crystal & space group & theory & result \\
\hline
Li4CrSbO6 & C2 & r2SCAN+U shifted to the HSE06 gap & long-wavelength refractive index 1.87; clamped-ion dielectric permittivity ε(∞) 3.48; refractive index at 589 nm 1.89; long-wavelength Δn 0.068; optical anisotropy Δn (589 nm) 0.075; Abbe's number 43 \\
Yb2Co(SO4)2(TeO3)2 & P-1 & r2SCAN+U shifted to the HSE06 gap & long-wavelength refractive index 1.73; clamped-ion dielectric permittivity ε(∞) 3.00; refractive index at 589 nm 1.76; long-wavelength Δn 0.081; optical anisotropy Δn (589 nm) 0.092; Abbe's number 33 \\
RbBa2AcF8 & I-4m2 & r2SCAN shifted to the HSE06 gap & long-wavelength refractive index 1.49; clamped-ion dielectric permittivity ε(∞) 2.23; refractive index at 589 nm 1.50; long-wavelength Δn 0.000; optical anisotropy Δn (589 nm) 0.000; Abbe's number 95 \\
RbAs2S4 & P-1 & r2SCAN+rVV10 shifted to the HSE06 gap & long-wavelength refractive index 2.66; clamped-ion dielectric permittivity ε(∞) 7.06; refractive index at 589 nm 2.94; long-wavelength Δn 0.568; optical anisotropy Δn (589 nm) 0.786; direct-transition absorption onset at α = 1 × 10⁴ cm⁻¹ 2.79 eV \\
Bi2PoO4Se & P4/mmm & r2SCAN shifted to the HSE06 gap & long-wavelength refractive index 3.07; clamped-ion dielectric permittivity ε(∞) 9.43; refractive index at 589 nm 3.69; long-wavelength Δn 0.217; optical anisotropy Δn (589 nm) 0.601; direct-transition absorption onset at α = 1 × 10⁴ cm⁻¹ 2.12 eV \\
C22H28CoN2O10 & P-1 & r2SCAN+rVV10 shifted to the HSE06 gap & long-wavelength refractive index 1.71; clamped-ion dielectric permittivity ε(∞) 2.91; refractive index at 589 nm 1.75; long-wavelength Δn 0.415; optical anisotropy Δn (589 nm) 0.465; Abbe's number 20 \\
Na2C2 & Immm & r2SCAN shifted to the HSE06 gap & long-wavelength refractive index 1.63; clamped-ion dielectric permittivity ε(∞) 2.65; refractive index at 589 nm 1.66; long-wavelength Δn 0.238; optical anisotropy Δn (589 nm) 0.262; Abbe's number 29 \\
C7H9LiO9S & P-1 & r2SCAN+rVV10 shifted to the HSE06 gap & long-wavelength refractive index 1.72; clamped-ion dielectric permittivity ε(∞) 2.95; refractive index at 589 nm 1.77; long-wavelength Δn 0.329; optical anisotropy Δn (589 nm) 0.385; Abbe's number 17 \\